compound & system & theory & remark & specific resistance added to the clean boundary's [fΩ m²] & specific resistance [fΩ m²] & mean electron reflection probability [%] & Landauer conductance per area [×10¹⁵ S/m²] \\
\hline
Ta at the Σ5 (310)[001] symmetric tilt grain boundary in bcc W & substitutional at W site, 3.15 solute atoms/nm² & PBEsol with spin–orbit coupling + Landauer transport & the same calculation in r2SCAN missed its lab check on pure metals' clean boundaries; may not be converged & 0.15 & 1.39 & 52.8 & 0.3809 \\
Cl segregated to the (21-31) twin boundary in hexagonal close-packed Ru & substitutional at Ru site, 3.21 solute atoms/nm² & PBEsol + Landauer transport & the same calculation in r2SCAN missed its lab check on pure metals' clean boundaries; may not be converged & 0.176 & 0.943 & 58.7 & 0.6223 \\